Sr incorporated on the In sublattice in ZnInGaO4 (space group R3m, rhombohedral) (Δμi = 0 for all elements, relative to the elemental phases) was studied in HSE06 (remark: a lower state may be missing; not checked against measurements), where its formation energy with Fermi level in mid gap equals -0.53 eV, its most stable charge with Fermi level in mid gap equals -1 e and its formation energy with Fermi level at valence band top (charge -1) equals 0.99 eV.
Within r²SCAN + T-matrix and Boltzmann transport, C incorporated on the Be sublattice in wurtzite BeO (space group P6_3mc, hexagonal) (orientationally averaged, 1×10²⁰ cm⁻³ defects in the -4 charge state, C displaced on relaxation into an interstitial–vacancy-like pair, without phonon–carrier scattering) (remark: this method missed its lab check on dopants that give free carriers) is found to have a lattice thermal conductivity at 300 K (with only the defect's mass change) of 343 W/(m K).
A Ge vacancy in Ge (at the measured lattice, charge -2, spin 1, about C3v symmetry, nucleus: Ge with 4 Ge at 2.46 to 2.52 Å, 4.44 Å from the atom with the most spin, mean of 3 alike) was studied in PBEsol on HSE06 geometries (remark: the ground state is unsure; probably depends on the cell's size; sensitive to the k-mesh), where its net spin on the atom (in its Voronoi cell) equals 0.018 electrons.
Within r²SCAN+rVV10//rev-vdW-DF2, the elementary step CH3CCH2* + O* → CH3CCH* + OH* on W(110) (remark: the same calculation in rev-vdW-DF2 missed its lab check; a lower path, on which other bonds change too, may exist) is found to have an activation barrier from the separately adsorbed reactants of 1.44 eV.